DFT results

formula, case, theory, result
"Nd:ZrO₂ in the antipolar Pbca phase, 6.25 cation% Nd, with compensating V_O on 1.56% of O sites", "coherent with the (001) plane of the polar phase at +2% biaxial strain, in its own most stable orientation, one SQS supercell (Zr₃₀Nd₂O₆₃)", r2SCAN+rVV10, unit-cell volume per cation site 34.86 Å3; mean biaxial stress (tension positive) 6.4 GPa
"Mg-W codoped zincblende AlN with 12.5% and 4.17% of the cations replaced, respectively", "zero pressure, one Al₄₀Mg₆W₂N₄₈ SQS", r2SCAN+rVV10, unit-cell volume per cation site 21.66 Å3
antipolar orthorhombic (Pbca) HfO2 with Y on 6.25% of the cation sites and compensating vacancies on 1.56% of the O sites, "clamped to the polar phase's (111) plane at +2% biaxial strain, in its own lowest orientation, one quasi-random Hf30Y2O63 cell", r2SCAN+rVV10, unit-cell volume per cation site 34.17 Å3; mean biaxial stress (tension positive) 7.5 GPa
non-polar orthorhombic (Pbcn) HfO2 with Ba on 3.12% of the cation sites and W on 3.12% of the cation sites, "stress-free, one quasi-random Hf30BaWO64 cell", r2SCAN+rVV10, unit-cell volume per cation site 36.65 Å3
zinc blende ZnO with Y on 8.33% of the cation sites and compensating vacancies on 4.17% of the cation sites, "stress-free, one quasi-random Zn42Y4O48 cell", r2SCAN+rVV10, unit-cell volume per cation site 23.44 Å3
"HfO₂:(La,Nb) in the polar Pca2₁ phase, on 6.25% and 6.25% of cation sites respectively", "uniform switching through the tetragonal structure, (001) film, ε_biax = -2%, one quasirandom Hf₂₈La₂Nb₂O₆₄ cell", r2SCAN+rVV10, volume per cation site (TS) 32.91 Å3; theoretical energy gap (at the transition state) 3.63 eV
non-polar orthorhombic Hf₀.₅Zr₀.₅O₂ (space group Pbcn) co-doped with 3.12 cat.% Ba and 3.12 cat.% W, "zero pressure, one Hf₁₅Zr₁₅BaWO₆₄ SQS", r2SCAN+rVV10, unit-cell volume per cation site 36.49 Å3
polar orthorhombic (Pca21) HfO2 with Lu on 6.25% of the cation sites and compensating vacancies on 1.56% of the O sites, "(111) film at +2% biaxial strain, one quasi-random Hf30Lu2O63 cell", r2SCAN+rVV10, "unit-cell volume per cation site 34.14 Å3; average anion off-centering along the polar direction, relative to the fluorite sites 0.251 Å; mean biaxial stress (tension positive) 6.7 GPa"
wurtzite GaN co-doped with Ca (8.33% of cation sites) and Nb (4.17% of cation sites), "zero pressure, one Ga₄₂Ca₄Nb₂N₄₈ SQS", r2SCAN+rVV10, unit-cell volume per cation site 23.73 Å3; unit-cell c/a ratio 1.611; ⟨u⟩ 0.3792
wurtzite GaN co-doped with Li (12.5% of cation sites) and P (12.5% of cation sites), "σ = 0, Ga₃₆Li₆P₆N₄₈ SQS (one configuration), lowest path found for P reversal of 48 f.u., no constraint on the path", r2SCAN+rVV10, volume per cation site (TS) 22.42 Å3; c/a ratio at the transition state 1.633; theoretical energy gap (at the transition state) 0.60 eV
wurtzite Al₀.₆₇Sc₀.₃₃N co-doped with Ca (8.33% of cation sites) and Hf (8.33% of cation sites), "σ = 0, Al₂₄Sc₁₆Hf₄Ca₄N₄₈ SQS (one configuration), lowest path found for P reversal of 48 f.u., no constraint on the path", r2SCAN+rVV10, volume per cation site (TS) 24.07 Å3; c/a ratio at the transition state 1.329; theoretical energy gap (at the transition state) 1.81 eV
ZrO₂ (polar orthorhombic Pca2₁) doped with Ga on 6.25% of the cation sublattice and charge-balanced by vacancies on 1.56% of O sites, "coherent with the (001) plane of the polar phase at -1% biaxial strain, in its own most stable orientation, one SQS supercell (Zr₃₀Ga₂O₆₃)", r2SCAN+rVV10, unit-cell volume per cation site 33.27 Å3; mean biaxial stress (tension positive) -4.3 GPa
wurtzite GaN co-doped with Mg (16.7% of cation sites) and Si (16.7% of cation sites), "(0001) film under +2% biaxial strain, one quasirandom Ga₃₂Mg₈Si₈N₄₈ supercell, lowest of the unconstrained polarization-reversal paths found, 48 f.u. reversed", r2SCAN+rVV10, volume per cation site (TS) 23.20 Å3; c/a ratio at the transition state 1.593; theoretical energy gap (at the transition state) 2.15 eV
polar orthorhombic (Pca21) Hf0.75Zr0.25O2 with La on 6.25% of the cation sites and compensating vacancies on 1.56% of the O sites, "stress-free, one quasi-random Hf23Zr7La2O63 cell, uniform polarization reversal with oxygen crossing the cation planes, through Pbcm", r2SCAN+rVV10, volume per cation site (TS) 33.29 Å3; theoretical energy gap (at the transition state) 4.00 eV
"Hf₀.₅Zr₀.₅O₂:(La,Ta) in the polar Pca2₁ phase, on 6.25% and 6.25% of cation sites respectively", "biaxially strained (-2%) (001) film, single Hf₁₄Zr₁₄La₂Ta₂O₆₄ SQS, coherent polarization reversal by exchange of the polar and nonpolar spacer layers", r2SCAN+rVV10, volume per cation site (TS) 33.20 Å3; theoretical energy gap (at the transition state) 4.25 eV
"ZrO₂:(Al,Ta) in the polar Pca2₁ phase, on 6.25% and 6.25% of cation sites respectively", "biaxially strained (0%) (001) film, single Zr₂₈Al₂Ta₂O₆₄ SQS, coherent polarization reversal by exchange of the polar and nonpolar spacer layers", r2SCAN+rVV10, volume per cation site (TS) 33.69 Å3; theoretical energy gap (at the transition state) 4.17 eV